PET-OMat-S (machine-learned potential) predicts that Li2NiW2O8 [P-1] (+1% biaxial strain in the (010) plane) has an elastic strain energy of 1.472 meV per atom and a mean in-plane stress σ_∥ (positive = tensile) of 2.123 GPa.
DFT (PBE) predicts that SnWO5 [#31] has a hole effective mass (harmonic mean over directions) of 2.493 m0.
hybrid DFT (HSE06) gives Ga5PAs3Sb [Cm] a calculated lowest direct band-gap energy E_dir of 1.258 eV.
DFT (r2SCAN) predicts that MgZn2O3 [#186] has an average volume per atom of 11.8 Å³/atom.
HSE06@PBE predicts that Mg4SeTe3 [#156] (-1.5% biaxial strain in the (0001) plane) has a calculated E_gap of 2.83 eV.
DFT-LDA predicts that a sheet of Sb2SeTe2 has a calculated lowest direct band-gap energy E_dir of 0.979 eV.
PW91 predicts that Ti6ZnAlC2 [#123] (remark: doubtful: it includes the strain energy of another functional's geometry) has an E_f of -0.58 eV atom⁻¹.
DFT (PBEsol) predicts that Cu2CdZnO4 [#123] has an elastic stiffness constant C33 of 216.6 GPa, an elastic stiffness constant C44 of 49.08 GPa, a Poisson's ratio (Voigt–Reuss–Hill average) of 0.390, a polycrystalline P-wave velocity of 5.589 km/s, a polycrystalline transverse sound velocity of 2.370 km/s and a Θ_D (elastic) of 365.9 K.